Relaxed structures from a DFT study of an O vacancy near the interface of Hf0.5Zr0.5O2/SiO2 on Si(001)

They can include metastable forms and reference structures, such as a clean host or a free molecule. Learned potentials proposed many of the starting structures, and made any amorphous part.

A periodic cell (H8Hf34O259Si244Zr32), relaxed in HSE06:
577
Lattice="10.8885 10.8885 0 -10.8885 10.8885 0 1.0861 -0.355 38.0228" pbc="T T T"
O -2.562 8.11 0.218
O -8.029 13.611 0.158
O 2.859 13.611 0.162
O -2.561 18.997 0.215
Si -1.419 9.262 0.274
Si -6.853 14.735 0.294
Si 4.036 14.734 0.298
Si -1.419 20.151 0.269
Si 1.601 1.724 0.422
Si 2.013 7.051 0.381
Si -6.776 9.39 0.441
Si 4.111 9.388 0.439
Si 1.601 12.611 0.425
Si 2.014 17.941 0.383
Si -3.677 6.968 0.506
Si -3.677 17.856 0.502
Si -1.707 3.57 0.627
Si -3.378 12.682 0.587
Si 7.511 12.681 0.585
Si -1.706 14.458 0.628
Si 0.249 8.143 1.555
Si -8.057 10.942 1.633
Si 2.833 10.94 1.633
Si 0.249 19.033 1.554
Si 3.03 5.456 1.725
Si -2.403 10.9 1.724
Si 8.485 10.899 1.721
Si -5.214 13.666 1.669
Si 5.676 13.665 1.67
Si 3.03 16.346 1.726
Si -2.574 5.382 1.812
Si -5.248 8.188 1.756
Si 5.641 8.187 1.753
Si -2.573 16.271 1.811
Si 0.107 2.757 1.859
Si 0.106 13.645 1.862
Si -1.098 6.792 3.005
Si -9.359 9.532 3.007
Si 1.53 9.531 3.007
Si -6.615 12.267 2.989
Si 4.274 12.265 2.989
Si -1.098 17.681 3.004
Si 1.562 4.155 3.074
Si -6.545 6.798 3.134
Si 4.344 6.797 3.132
Si -3.852 9.568 3.056
Si 7.037 9.567 3.054
Si 1.562 15.044 3.075
Si -1.102 1.289 3.197
Si -3.963 4.105 3.167
Si -1.103 12.178 3.199
Si -3.963 14.995 3.166
Si -2.538 2.705 4.442
Si 0.215 5.485 4.447
Si -7.976 8.189 4.392
Si -2.481 8.162 4.378
Si 2.914 8.188 4.392
Si -5.257 10.914 4.391
Si 5.632 10.912 4.391
Si -7.959 13.627 4.386
Si -2.539 13.594 4.443
Si 2.929 13.627 4.386
Si 0.215 16.374 4.447
Si -2.481 19.051 4.378
Si -5.245 5.465 4.543
Si -10.632 10.834 4.502
Si 0.257 10.834 4.503
Si -5.245 16.354 4.543
Si -1.156 4.09 5.778
Si 4.251 4.081 5.811
Si -3.831 6.834 5.81
Si 1.569 6.844 5.786
Si -6.603 9.543 5.767
Si -1.152 9.496 5.803
Si 4.286 9.542 5.766
Si -9.283 12.259 5.793
Si -3.907 12.251 5.787
Si 1.606 12.259 5.793
Si 6.982 12.25 5.785
Si -1.157 14.979 5.779
Si 4.251 14.969 5.81
Si -3.831 17.723 5.81
Si 1.568 17.732 5.786
Si -1.153 20.385 5.802
Si 0.212 2.727 7.138
Si 2.909 5.472 7.142
Si -5.228 8.191 7.143
Si 5.66 8.191 7.143
Si -2.526 10.885 7.12
Si 8.362 10.885 7.12
Si -5.252 13.617 7.147
Si 0.212 13.616 7.137
Si 5.637 13.616 7.144
Si 2.908 16.36 7.142
Si -2.497 5.447 7.169
Si 0.207 8.157 7.171
Si -7.938 10.906 7.166
Si 2.951 10.905 7.165
Si -2.497 16.336 7.17
Si 0.205 19.046 7.171
Si -1.175 1.362 8.48
Si -3.891 4.082 8.502
Si 1.557 4.116 8.495
Si -6.596 6.81 8.495
Si -1.146 6.806 8.541
Si 4.292 6.811 8.497
Si -9.319 9.529 8.504
Si -3.863 9.547 8.507
Si 1.57 9.53 8.504
Si 7.024 9.548 8.508
Si -6.578 12.268 8.53
Si -1.174 12.251 8.48
Si 4.313 12.268 8.529
Si -3.891 14.972 8.504
Si 1.557 15.003 8.496
Si -1.148 17.696 8.543
Si 2.949 2.787 9.844
Si 0.167 10.869 9.834
Si 11.054 10.869 9.833
Si 2.951 13.673 9.843
Si -5.244 5.446 9.866
Si 0.207 5.443 9.892
Si 5.644 5.448 9.868
Si -7.939 8.18 9.864
Si -2.524 8.177 9.883
Si 2.95 8.183 9.866
Si 8.362 8.178 9.886
Si -5.198 10.913 9.875
Si 5.691 10.914 9.877
Si -2.542 13.597 9.861
Si 8.345 13.596 9.86
Si 0.206 16.331 9.892
Si 1.557 1.38 11.077
Si 1.56 12.269 11.078
Si -1.207 4.086 11.201
Si -3.905 6.817 11.224
Si 1.581 6.824 11.225
Si 6.98 6.821 11.228
Si -6.536 9.533 11.203
Si 4.351 9.538 11.207
Si -1.208 14.976 11.203
Si 1.582 17.71 11.223
Si 4.309 4.111 11.278
Si -1.185 9.539 11.269
Si 9.702 9.54 11.27
Si -3.867 12.249 11.292
Si 7.023 12.248 11.294
Si 4.312 14.996 11.277
Si 0.169 2.655 12.438
Si -7.926 10.973 12.404
Si 2.961 10.975 12.413
Si 0.173 13.546 12.437
Si -2.556 5.464 12.579
Si 2.961 5.525 12.617
Si -5.21 8.18 12.64
Si 0.216 8.175 12.587
Si 5.675 8.187 12.645
Si -2.56 16.354 12.58
Si 2.961 16.406 12.614
Si 0.216 19.063 12.582
Si -2.563 10.85 12.699
Si 8.327 10.851 12.705
Si -5.218 13.623 12.662
Si 5.671 13.621 12.664
Si 1.524 4.047 13.709
Si -9.225 9.606 13.747
Si 1.528 14.933 13.718
Si 1.658 9.61 13.757
Si -1.166 6.819 13.935
Si -6.616 12.205 13.929
Si -1.109 12.216 13.922
Si 4.272 12.209 13.936
Si 9.781 12.213 13.934
Si -1.164 17.706 13.931
Si -3.893 15.02 14.032
Si 7.007 15.014 14.03
Si -6.64 6.923 14.058
Si 4.237 6.942 14.065
Si -3.888 9.48 14.155
Si 7.003 9.481 14.162
Si 2.615 2.522 15.066
Si 0.037 5.181 15.069
Si 2.614 13.408 15.083
Si 0.034 16.067 15.069
Si 0.559 0.186 15.167
Si -2.171 2.969 15.195
Si -7.612 8.782 15.222
Si 3.271 8.806 15.245
Si -5.794 10.407 15.232
Si 5.1 10.415 15.238
Si 0.545 11.079 15.169
Si -2.177 13.857 15.178
Si -5.041 5.766 15.327
Si 5.838 5.784 15.324
Si -2.655 7.847 15.475
Si 8.243 7.842 15.477
O 1.559 1.398 15.603
O 1.551 12.285 15.603
O -1.055 4.085 15.671
O -1.064 14.973 15.662
O -3.835 6.767 15.775
O 7.059 6.767 15.771
H 0.822 5.806 16.155
H 0.807 16.689 16.165
O 3.041 3.335 16.406
O 3.032 14.205 16.434
O -2.728 13.073 16.501
O 8.162 13.094 16.528
O 0.295 10.267 16.572
H -5.515 10.835 16.632
H 5.383 10.848 16.637
O 0.32 21.143 16.569
O 5.095 5.449 16.736
O 2.503 8.73 16.724
O 5.123 16.281 16.736
O 2.498 19.554 16.692
O -1.99 8.105 16.962
O -1.97 18.969 16.965
Si 1.293 20.261 17.541
Si 1.269 9.406 17.564
O -4.43 14.464 17.839
O 6.462 14.429 17.936
Si 2.575 3.398 17.953
O -0.864 5.935 18
Si -3.059 13.617 17.988
Si 7.855 13.613 18.029
Si 2.57 14.269 17.983
O -0.836 16.812 18.046
O 1.057 4.003 18.077
Si 5.301 4.662 18.122
O 1.053 14.882 18.103
Si 5.303 15.532 18.147
Si -1.101 7.526 18.202
O 0.339 8.253 18.21
Si -1.089 18.401 18.215
O 0.345 19.147 18.228
O -1.675 3.497 18.505
O -1.7 14.382 18.472
O 3.815 4.219 18.629
Si -0.397 4.516 18.644
O -8.244 12.806 18.569
O 2.634 12.799 18.615
O 3.813 15.1 18.646
O -8.919 10.274 18.702
Si -0.409 15.37 18.664
O 1.879 10.308 18.754
O -3.5 12.43 18.96
O 7.475 12.396 18.995
O -4.962 5.572 19.319
O 5.942 5.552 19.313
Si -8.832 11.665 19.529
O -1.855 7.773 19.645
Si 1.996 11.693 19.597
O -1.858 18.648 19.648
O 0.551 1.267 19.909
O -4.215 10.125 20.01
O 6.656 10.093 20.018
O 0.546 12.253 20.028
O -0.173 4.756 20.218
Si 7.529 11.449 20.29
Si -3.374 11.509 20.272
O -0.218 15.546 20.256
O 9.12 11.147 20.487
O -1.786 11.294 20.491
Si -4.519 5.223 20.838
Si -4.53 16.086 20.837
O -7.961 11.515 20.874
O 2.914 11.504 20.914
Si -0.505 1.04 21.083
O -3.066 4.596 21.128
O -3.095 15.414 21.138
Si -1.668 8.037 21.239
Si -0.618 12.235 21.169
Si -1.678 18.86 21.249
Hf -4.879 8.832 21.314
Hf 6 8.811 21.343
O -4.533 6.699 21.524
O 6.355 6.674 21.523
O -5.641 15.076 21.474
O 5.284 15.075 21.488
O -0.516 9.024 21.605
O -3.891 12.186 21.641
O -0.519 19.83 21.639
O 3.229 5.804 21.724
O 7.072 12.12 21.676
O 3.264 16.671 21.728
Zr -1.16 4.497 21.839
O -0.852 2.43 21.915
O -6.727 8.266 21.935
O 4.145 8.268 21.945
Zr -1.208 15.247 21.857
O -3.024 8.592 22.047
O -1.53 6.634 22.101
O 7.863 8.556 22.056
O -1.56 17.447 22.091
O 2.832 3.19 22.213
Si 3.865 4.411 22.24
O 1.543 7.755 22.206
O 2.858 14.064 22.237
O 1.568 18.599 22.2
Si 3.899 15.283 22.259
O 0.148 0.295 22.368
Si 3.001 7.233 22.429
O -0.035 11.319 22.438
Si 3.037 18.104 22.423
O -5.441 10.278 22.611
O 5.438 10.276 22.628
Hf -7.763 11.962 22.787
Hf 3.144 11.966 22.81
O 0.398 4.818 23.183
Zr 0.67 9.309 23.153
O 0.346 15.583 23.175
Zr 0.7 20.135 23.16
O -8.289 9.999 23.301
O 2.574 10.016 23.313
Zr -3.299 6.664 23.353
Zr -3.299 17.534 23.36
Hf -4.304 11.783 23.532
Hf 6.592 11.765 23.573
O -6.016 12.831 23.599
O 4.901 12.839 23.618
O 1.588 1.843 23.761
O 1.586 12.711 23.791
O 3.835 4.629 23.896
O -4.415 5.046 23.873
O 3.852 15.508 23.912
O -4.434 15.923 23.865
Hf -0.449 1.572 23.976
O -2.027 4.908 23.969
O -2.436 12.932 23.968
O 8.415 12.898 24.037
O -2.047 15.782 23.982
O 3.337 7.239 24.097
O -4.999 7.635 24.104
O 5.877 7.631 24.093
Hf -0.438 12.422 24.127
O 3.359 18.123 24.093
Hf 1.842 3.853 24.223
Zr -6.437 9.228 24.162
Zr 4.44 9.226 24.172
Hf 1.852 14.721 24.232
O 0.588 7.873 24.704
O 0.579 18.741 24.714
Zr -0.453 6.073 24.759
O -2.167 7.475 24.826
O -0.219 10.604 24.846
O 10.636 10.661 24.791
Zr -0.46 16.921 24.763
O -2.159 18.347 24.825
O -4.649 10.2 24.93
O 6.244 10.183 24.948
Hf 5.037 5.951 25.037
Hf 5.049 16.841 25.044
O -7.18 11.23 25.126
O 3.722 11.231 25.131
Zr -3.386 14.54 25.067
Zr 7.52 14.535 25.069
O 0.118 3.082 25.307
O 0.147 14 25.366
O 1.405 16.404 25.442
O 1.383 5.509 25.492
O -4.289 12.615 25.522
O 6.59 12.597 25.574
Zr -6.347 13.101 25.751
Zr 4.556 13.105 25.776
O 2.715 3.028 25.942
O 2.723 13.911 25.963
O -5.307 14.931 25.986
O 5.6 14.935 25.987
Hf 2.149 7.343 26.063
O -7.181 8.789 26.073
O 3.709 8.788 26.083
Hf 2.155 18.228 26.056
O -4.179 6.294 26.383
O 6.714 6.28 26.369
O -1.086 6.035 26.647
O 3.76 6.067 26.566
O -2.27 9.766 26.579
O 8.636 9.766 26.581
O -1.079 16.895 26.641
O 3.763 16.95 26.569
Hf -2.577 7.598 26.832
Hf 8.317 7.591 26.831
Hf 10.543 10.459 26.838
Zr -4.067 10.651 26.801
Zr 6.841 10.651 26.815
O 1.474 0.794 26.926
Hf -0.358 10.413 26.893
O 1.465 11.667 26.94
O 1.279 20.027 26.929
O -2.887 3.772 26.969
O 1.291 9.129 26.954
Zr -7.855 10.485 26.966
Zr 3.036 10.487 26.974
O -2.896 14.649 26.965
O -0.938 1.485 27.124
O -0.954 12.348 27.087
Hf 0.938 2.732 27.209
Hf 0.958 13.608 27.244
O -6.155 11.798 27.382
O 4.723 11.798 27.404
O -4.367 8.825 27.622
O 6.541 8.813 27.624
Zr -4.38 15.826 27.947
Zr -4.375 4.942 27.951
O 1.894 6.877 28.112
O -0.902 7.965 28.086
O 1.897 17.772 28.099
O -0.914 18.812 28.094
O -3.611 12.044 28.22
O 7.286 12.05 28.234
O -0.486 3.944 28.257
O -0.491 14.812 28.265
O 2.259 3.773 28.385
Hf -2.006 13.397 28.441
O 2.264 14.674 28.401
Hf 8.887 13.416 28.457
O -5.965 14.569 28.522
O 4.927 14.569 28.516
Zr 3.364 5.484 28.555
O -2.841 6.195 28.597
Zr 3.368 16.386 28.562
O -2.847 17.068 28.593
Hf -0.908 5.889 28.799
Hf -0.915 16.76 28.81
O -5.67 6.422 28.913
O 5.216 6.416 28.908
O -8.107 9.711 28.948
O 10.622 10.339 28.929
O 2.79 9.712 28.961
O -0.257 10.347 28.962
Zr 0.828 19.413 29.048
Zr 0.849 8.523 29.068
Zr -5.273 12.787 29.262
Zr 5.622 12.792 29.266
O 0.92 1.88 29.436
O 0.936 12.77 29.441
Hf 5.791 8.343 29.459
Hf -5.101 8.352 29.461
O -3.576 14.358 29.471
O 7.309 14.37 29.48
O -5.475 10.481 29.7
O 5.424 10.474 29.701
O -7.144 12.4 29.951
O 3.755 12.403 29.968
O 0.182 6.952 30.192
O 0.188 17.832 30.188
Hf 2.365 2.972 30.276
O -1.621 12.765 30.33
O 9.262 12.769 30.338
Hf 2.378 13.865 30.288
O 2.903 5.106 30.44
O 2.919 15.997 30.45
O -3.496 8.228 30.457
O 7.393 8.216 30.458
Hf -7.27 10.374 30.587
Hf 3.636 10.373 30.596
Zr 0.015 11.394 30.677
Zr 10.891 11.385 30.653
O -1.324 4.664 30.823
O -1.324 15.553 30.826
O -6.453 8.494 30.975
O 4.443 8.489 30.978
O 0.916 9.369 30.981
O 0.906 20.256 30.962
O -5.03 13.401 31.324
O 5.86 13.409 31.33
Zr -2.954 14.147 31.476
Zr 7.935 14.15 31.486
O 1.981 0.862 31.674
O 1.073 3.694 31.734
O 1.987 11.754 31.685
O 1.074 14.585 31.732
Si -0.291 4.507 32.041
Si -3.156 8.431 32.019
Si 7.732 8.425 32.02
Si -0.29 15.397 32.044
O 3.521 3.389 32.135
O 3.521 14.278 32.148
O -3.791 4.957 32.175
Hf 0.29 7.873 32.231
O -3.793 15.839 32.168
Hf 0.29 18.762 32.222
O 2.421 7.223 32.34
O -1.697 7.875 32.279
O 2.419 18.114 32.34
O -1.696 18.758 32.277
O -3.398 9.979 32.392
O 7.488 9.973 32.392
O -0.989 11.025 32.382
O 9.896 11.015 32.368
Zr 2.532 5.193 32.549
Si -6.045 13.499 32.596
Si 4.847 13.501 32.604
Zr 2.532 16.085 32.553
O 0.362 5.824 32.695
O -3.061 12.618 32.712
O 7.827 12.614 32.714
O 0.362 16.714 32.697
O -7.655 9.855 32.77
O 3.245 9.854 32.774
O -4.354 7.62 32.85
O 6.536 7.613 32.853
O 4.764 5.973 33.044
Hf -6.808 7.972 33.037
Hf 4.084 7.966 33.037
Si -2.465 11.159 33.017
Si 8.425 11.154 33.012
O -6.613 12.021 32.975
O 4.283 12.021 32.982
O 4.763 16.868 33.045
Si -8.122 11.377 33.068
Si 2.776 11.375 33.076
O -1.089 3.607 33.166
Si -4.48 5.971 33.19
Si 6.409 5.964 33.188
O -1.084 14.493 33.166
O -5.45 14.214 33.935
O 5.442 14.216 33.942
O 0.313 8.724 34.022
O 0.312 19.61 34.016
O 1.942 0.795 34.386
O 1.949 11.677 34.394
O 2.459 5.241 34.503
O 2.461 16.132 34.507
O -3.676 5.862 34.602
O -2.626 10.974 34.635
O 8.268 10.972 34.633
O -3.672 16.74 34.598
Si -0.88 3.447 34.822
Si -0.876 14.334 34.823
O 3.44 7.649 34.898
O 3.439 18.542 34.899
O 0.642 2.89 35.174
O 0.645 13.775 35.174
O -1.605 7.468 35.344
O -2.069 13.401 35.342
O 8.818 13.401 35.341
O -1.605 18.354 35.339
O 3.499 2.541 35.422
O -1.239 4.915 35.383
O 3.502 13.428 35.426
O -1.234 15.802 35.384
Si 1.973 1.953 35.531
Si 2.471 6.492 35.528
Si -0.116 8.151 35.457
Si 1.976 12.839 35.535
Si -5.766 13.694 35.464
Si 5.125 13.692 35.468
Si 2.471 17.385 35.53
Si -0.117 19.039 35.452
Si -2.382 6.068 35.573
Si 7.83 12.147 35.65
O -4.67 12.481 35.606
O 6.22 12.476 35.606
Si -2.38 16.953 35.57
Si -3.061 12.15 35.653
O 0.964 7.008 35.821
O 0.964 17.898 35.821
O -0.072 9.227 36.702
O -5.446 14.692 36.714
O 5.446 14.689 36.718
O -0.074 20.116 36.697
O 1.889 1.255 36.99
O 2.895 5.92 36.989
O 1.889 12.143 36.995
O 2.895 16.812 36.99
O -3.006 6.005 37.069
O -3.006 16.892 37.066
O -2.726 11.698 37.155
O 8.165 11.696 37.153
H -0.148 3.637 37.317
H -5.044 9.609 37.254
H 5.842 9.608 37.252
H -0.146 14.523 37.317
O -6.777 7.907 37.991
O 4.11 7.906 37.989
